First-principles data

Ag5Sr [P6/mmm], neutral Ag monovacancy (V(Ag)), site 2c at 1/3 2/3 0, Ag-rich; DFT-r2SCAN; formation energy without structural relaxation 0.75 eV; change in total magnetic moment 0.0 μB
Na4O4Pb [P-1], H in an interstitial position (H(i)), in the growth that favours it most; r2SCAN with HSE06 band edges; defect formation energy of the +1 charge state for EF at the valence band edge -1.24 eV
AgAlxGa1−xSe2 (x = 0.75) [I-42d], random substitutional alloy; DFT-r2SCAN; mean Al–Se NN distance 2.40 Å; mean Ga–Se NN distance 2.42 Å
wurtzite AlN [P63mc], Ge on Al's site next to Ge on Al's site; DFT-HSE06 (remark: the host may rearrange around Ge_Al–Ge_Al(-2)); metastable (−/2−) thermodynamic transition level above the valence band edge 4.76 eV; metastable (−/2−) thermodynamic transition level below the conduction band edge 0.84 eV